Within r²SCAN molecular dynamics, one impact of a neutral 25 eV Ar atom on β-Si₃N₄(0001) functionalized with 6.0 Si–H bonds per nm² and 6.0 NH per nm² (normal incidence, aim point 0.1 Å from the highest-lying Si, line–atom distances 0.90 Å (H, 1.0 Å above top) and 0.10 Å (Si, 0.1 Å below top), 0 K slab) (remark: one trajectory, not a mean) is found to have a maximum H recoil energy in the slab of 0.77 eV.